Co₂Ni₁₅Sc₂ in R-3m, No. 166; DFT-r2SCAN; shear modulus 89 GPa; Young's modulus 229 GPa
NaSe₄Tl₃ in P4/mcc, No. 124; DFT-r2SCAN; shear modulus 11 GPa; Young's modulus 29 GPa